Calculated properties

r2SCAN+SOC run on Al3Ru4Mo(100) surface in I4/mmm, 10.6 Å slab finished: workfunction = 4.88 eV
DD-r2SCANH run on anti-K2NiF4-type Bi2Ca4O finished: calculated E_gap = 1.59 eV
GGA-PBEsol run on Ag5Pt, thin film exposing the (10-10) face, t_film ≈ 13 Å, surface ∥ parent {11-20}_hex, Cu replacing the outermost Ag finished: average nearest-neighbor distance = 2.610 Å, out-of-plane distance between the outermost atoms = 10.64 Å, substituent–host NN distance in the slab = 2.494 Å
GGA-PBEsol run on Zn6Pd3La2 in P31m, neutral Zn_i, 33-atom supercell finished: electronic density of states near the Fermi level (within about 0.4 eV) = 0.467 states/eV per atom
r2SCAN+D3(BJ) run on VTeSe4 in P-1, nanosheet, layer number N = 1 finished: valence band maximum below the vacuum level = 5.16 eV
PET-OMat-S (machine-learned potential) run on Sn2Si5C4Ge3 in P1, neutral V_C (site 4 of 4), 28-atom host supercell, chemical potentials taken from the elemental phases finished: ΔEf = -0.58 eV
r2SCAN+rVV10+SOC run on Zn4MgS4Te(11-20) surface in R3m, 3.9 Å slab finished: conduction band minimum below the vacuum level = 2.91 eV
HSE06 run on Bi3Te2Se2(001) surface in C2/m, 14.8 Å slab finished: workfunction = 4.01 eV
GGA-PBEsol run on RuAl2 in I4/mmm, As substituting for Al, 1 in 18 (remark: doubtful: the moment doesn't fit the electron count, so bands are partly filled on this k-mesh) finished: total spin moment ms of the cell = 0.814 Bohr magnetons, maximum site-projected spin moment = 0.098 Bohr magnetons
LDA run on Rb2P3 in Fmmm, neutral H_i, 30-atom supercell (remark: doubtful: the moment doesn't fit the electron count, so bands are partly filled on this k-mesh) finished: total spin moment ms of the cell = 0.820 Bohr magnetons, maximum site-projected spin moment = 0.189 Bohr magnetons
r2SCAN+SOC run on W3Ta4 in I4/mmm, neutral V_W (next to 8 Ta), 35-atom supercell finished: electronic density of states near the Fermi level (within about 0.4 eV) = 0.837 states/eV per atom
HSE06 run on SnRh2Y in P4/mmm, Sb_Sn, 1 out of 8 finished: substitution energy E_sub = 0.31 eV
GGA-PBEsol run on Co4Ni in I4/m, (110) surface, 3.9 Å film finished: average nearest-neighbor distance = 2.319 Å, film thickness measured between the outermost atomic centers = 2.858 Å, minimum nearest-neighbour distance = 2.302 Å
r2SCAN+rVV10 run on CaFeCoC2 in I-4m2, (100) surface, 10.2 Å film finished: calculated E_gap = 0.00 eV
HSE06 run on HfZr2TiN4 in P3m1, (11-20) surface, 7.7 Å film finished: electronic density of states near the Fermi level (within about 0.2 eV) = 0.366 states/eV per atom
LDA run on CoAu3Al6 in P3m1, (11-20) surface, 4.2 Å film (remark: doubtful: it includes the strain energy of another functional's geometry) finished: surface formation energy = 1.34 J m⁻²
GGA-PBEsol run on Co5Fe in P-3m1 finished: lattice parameter a = 3.922 Å, unit-cell parameter c = 4.814 Å, density = 9.076 g cm⁻³, average nearest-neighbor distance = 2.387 Å, minimum nearest-neighbour distance = 2.384 Å
HISS run on CoLaBC in P4/nmm, neutral C_i, 32-atom supercell finished: electronic density of states near the Fermi level (within about 0.4 eV) = 0.162 states/eV per atom, spin polarization near the Fermi level = 9.47 %, total spin moment ms of the cell = 9.966 Bohr magnetons, maximum site-projected spin moment = 1.527 Bohr magnetons
r2SCAN+rVV10+SOC run on Ni2HfSi2 in I4/mmm, Sb_Hf, 1 out of 5 finished: electronic density of states near the Fermi level (within about 0.4 eV) = 0.496 states/eV per atom
HSE06 run on Hg2SeTe(100) surface in P-4m2, 11.2 Å slab finished: calculated minimum direct energy gap = 0.886 eV
r²SCAN run on Zn4Cu3Ag in P4/mmm (remark: doubtful: the k-mesh, or the interpolation on it, may be too coarse) finished: lattice parameter a = 3.890 Å, unit-cell parameter c = 7.001 Å
LDA run on Ga2CaAs2O7 in R32, neutral V_O (2-fold site), 36-atom host supercell, chemical potentials taken from the elemental phases (remark: doubtful: it includes the strain energy of another functional's geometry) finished: ΔEf = 3.45 eV
HSE06 run on Ga2MgGeO6(110) surface in C2/c, 12.9 Å slab finished: surface formation energy = 0.97 J m⁻²
r²SCAN run on PtRh2Ru in I-4m2, neutral Pt_Rh (site 1 of 2), 32-atom supercell finished: electronic density of states near the Fermi level (within about 0.4 eV) = 1.181 states/eV per atom
r²SCAN run on HgZnCd4Te6 in P1 finished: calculated E_gap = 0.90 eV
SevenNet-0 (machine-learned potential) run on Zr9Hf3O4 in R32, P_O (next to 3 Hf and 3 Zr), 1 out of 8 finished: substitution energy E_sub = 3.14 eV
r²SCAN run on AgPtY(010) surface in Cmcm, 9.5 Å slab finished: surface formation energy = 1.57 J m⁻²
LAK run on PbAt2 in R-3m, nanosheet, 3-layer finished: valence band maximum below the vacuum level = 5.81 eV
HISS run on InSe3 in P1, nanosheet, layer number N = 1 finished: calculated minimum direct energy gap = 2.298 eV
LDA run on MoKPO5Cl in P4/nmm finished: magnetization M = 0.11 μB per atom
r²SCAN run on Sr2CN2F2 in P-3m1, O substituting for F, 1 in 8 finished: calculated largest gap near EF = 3.951 eV, calculated highest occupied to lowest unoccupied eigenvalue gap = 0.000 eV
MACE-MPA-0 (machine-learned potential) run on Ni5Pt2Pd in Cmmm finished: isotropic shear modulus μ (Hill approximation) = 81.60 GPa, aggregate Young's modulus Y (VRH) = 216.1 GPa, maximum phonon frequency at Γ (simulation cell) = 236.3 cm^-1, mixing enthalpy with respect to Cmmm Pt3Ni5 and Cmmm Pd3Ni5 = -9.461 meV per atom, polycrystalline Poisson's ratio ν (Hill average) = 0.324, polycrystalline longitudinal sound velocity = 4.948 km/s